Simulation summary

an extra Y atom in amorphous HfO2, charge +3, Fermi level at mid-gap, mean over cells' lowest sites | PBEsol on r2SCAN geometries (remark: not checked against measurements; a learned potential made the glass; the glass settled further in some cells) | solution energy with bulk yttrium as the reference state -4.86 eV | solution energy relative to a free Y atom -9.48 eV
MoN (space group Pnma), Re_Mo center, chemical-potential range limited by precipitation of the pure elements or by vacancies forming spontaneously, without other compounds as competing phases | PBEsol on r2SCAN geometries (remark: not checked against measurements; the perfect host can distort, which makes this less sure) | solution energy of Re under Mo-rich conditions, relative to bulk Re 1.37 eV | solution energy of Re under N-rich conditions, relative to bulk Re 0.30 eV
TiC (space group Fm-3m), F trapped at a vacancy of Ti, F next to 5 Ti and 2 C, host C displaced off the lattice sites, including the vacancy's formation, F taken from HF with release of H2, removed Ti referred to the pure element | PBEsol on rescaled r2SCAN geometries (remark: not checked against measurements) | energy of solution ΔE_sol (ZPE not included) 4.28 eV | impurity solution energy after r2SCAN zero-point correction 4.22 eV
Ni₃Al (space group Pm3̄m), V_Ni–P complex, 8 Ni and 4 Al around the P atom, energy to form the vacancy counted, P2 gas as the P source, removed Ni placed in a pure Ni reservoir | PBEsol on rescaled r2SCAN geometries (remark: not checked against measurements; run without spin, though r2SCAN would give the crystal moments) | energy of solution ΔE_sol (ZPE not included) -2.40 eV | impurity solution energy after r2SCAN zero-point correction -2.38 eV
an extra Ir atom in phosphosilicate glass with one P to eight Si, charge +1, Fermi level at mid-gap, mean over cells' lowest sites | DD-PBE0 on r2SCAN geometries (remark: not checked against measurements; the glass is a bond-switching model) | solution energy relative to a free Ir atom -1.72 eV
TaN (space group P-62m), Fe on N's site | DFT-r2SCAN (remark: not checked against measurements; may not be converged with the cell's size) | Fe impurity formation energy, referenced to bulk Fe and N₂ 7.00 eV
AuAl₂ (space group Fm3̄m), V_Al–S complex, S adjacent to 4 Au and 6 Al, including the cost of creating the vacancy, H₂S as S source with H₂ as by-product, elemental reservoir for the removed Al | r2SCAN+rVV10 on rescaled r2SCAN geometries (remark: not checked against measurements) | energy of solution ΔE_sol (ZPE not included) 1.66 eV | impurity solution energy after r2SCAN zero-point correction 1.55 eV
Ti₂AlN (space group P6₃/mmc), Pt_N center | PBEsol on r2SCAN geometries (remark: not checked against measurements) | Pt impurity formation energy, referenced to bulk Pt and N₂ 7.69 eV
Ru₂Al₃ (space group I4/mmm), La_Al center, most stable of the symmetry-inequivalent sites | DFT-r2SCAN (remark: not checked against measurements) | solution energy of La relative to bulk La and bulk Al 3.52 eV
Nb₄N₃ (space group I4/mmm), Mgᵢ center | optB86b-vdW on r2SCAN geometries (remark: not checked against measurements) | E_sol(Mg) vs. bulk Mg 6.59 eV
NiSi₂ (space group Fm3̄m), Ga_Ni center | PBEsol on r2SCAN geometries (remark: not checked against measurements) | solution energy of Ga relative to bulk Ga and bulk Ni 3.44 eV
TiTaN₂ (space group I4₁/amd), Si_N center, alloy with an ordered atomic arrangement | optB86b-vdW on r2SCAN geometries (remark: not checked against measurements) | Si impurity formation energy, referenced to bulk Si and N₂ 6.22 eV
NbC (space group Fm-3m), Ge on Nb's site | DFT-r2SCAN (remark: not checked against measurements) | solution energy of Ge relative to bulk Ge and bulk Nb 4.79 eV
additional rhodium atom in the amorphous Al₂SiO₅ matrix, net charge 0, mean of per-cell minimum-energy sites | PBEsol on r2SCAN geometries (remark: not checked against measurements; a learned potential made the glass) | solution energy with bulk rhodium as the reference state 3.39 eV | solution energy relative to a free Rh atom -3.28 eV
HfC (space group Fm-3m), interstitial Pd | DFT-r2SCAN (remark: not checked against measurements; it pushes an atom of C off its site) | E_sol(Pd) vs. bulk Pd 7.11 eV
an extra Be atom in organosilicate glass (SiCOH) with two methyl groups to three Si, charge 0, mean over cells' lowest sites | DD-PBE0 on r2SCAN geometries (remark: not checked against measurements; the glass is a bond-switching model) | solution energy relative to a free Be atom -2.65 eV
MoP (space group P6̄m2), Mn_P center, chemical-potential range limited by precipitation of the pure elements or by vacancies forming spontaneously, without other compounds as competing phases | RPBE on r2SCAN geometries (remark: not checked against measurements) | solution energy of Mn under Mo-rich conditions, relative to bulk Mn 1.69 eV | solution energy of Mn under P-rich conditions, relative to bulk Mn 2.94 eV
NbAl₃ (space group I4/mmm), In_Nb center, chemical-potential range limited by precipitation of the pure elements or by vacancies forming spontaneously, without other compounds as competing phases | DFT-r2SCAN (remark: not checked against measurements) | solution energy of In under Nb-rich conditions, relative to bulk In 4.38 eV | solution energy of In under Al-rich conditions, relative to bulk In 2.45 eV
NbB₂ (space group P6/mmm), Ni_Nb center | DFT-r2SCAN (remark: not checked against measurements; the ideal crystal is unstable in this method) | solution energy of Ni relative to bulk Ni and bulk Nb 1.87 eV
Pd₂Si (space group P6̄2m), Coᵢ center | optB86b-vdW on r2SCAN geometries (remark: not checked against measurements) | E_sol(Co) vs. bulk Co 1.16 eV
As₂Se₃ glass, one He atom, deepest energy well in a single cell, centered 2.81 Å from the closest atom of the undisturbed matrix, with a closest contact of 3.12 Å between He and Se | r2SCAN+rVV10 (remark: not checked against measurements; a learned potential made the glass) | solution energy (relative to the free gas, negative if bound) 0.04 eV | zero-point energy (ZPE) contribution to the energy of solution 0.03 eV
Ta₄N₃ (space group I4/mmm), Pd_Ta center, rocksalt superstructure with ordered vacancies, minimum over the inequivalent sites | optB86b-vdW on r2SCAN geometries (remark: not checked against measurements) | solution energy of Pd relative to bulk Pd and bulk Ta 1.90 eV
IrAl (space group Pm3̄m), Mo_Ir center | RPBE on r2SCAN geometries (remark: not checked against measurements; may not be converged with the cell's size) | solution energy of Mo relative to bulk Mo and bulk Ir 1.09 eV
one Ag interstitial in carbon-doped oxide (SiCOH) with one in four bridges being CH₂, net charge +1, Fermi energy at midgap, cell average over ground-state sites | PBEsol on r2SCAN geometries (remark: not checked against measurements; the glass is a bond-switching model) | solution energy with bulk silver as the reference state 2.48 eV | solution energy relative to a free Ag atom -0.61 eV